First-principles data

Crystal & Space group & Case & Functional & Result \\
\hline
(010)-oriented RbHgF$_{2}$Br surface & P2$_{1}$/m, #11 & thickness t = 4.8 Å & HSE12s & valence band maximum below the vacuum level 7.26 eV \\
MoAl & - & (100)-oriented slab, with a thickness of about 8 Å & DFT-PBEsol & workfunction 4.18 eV \\